DFT results

crystal & space group & functional & result \\
\hline
Sb₄AsPS₄ & Cm & r2SCAN+D3(BJ) & density 4.997 g/cm³; mean distance to the nearest neighbour 2.437 Å; lattice constant a 10.78 Å; lattice constant b 3.914 Å; lattice constant c 12.47 Å; β of the conventional cell 114.3 ° \\
BaSrCa₂Sn₂ & Pmn2₁ & HSE06 & density 4.077 g/cm³; mean distance to the nearest neighbour 3.342 Å; lattice constant a 5.243 Å; lattice constant b 8.682 Å; lattice constant c 9.707 Å; mean distance from Ba to its 16 nearest neighbours 4.058 Å \\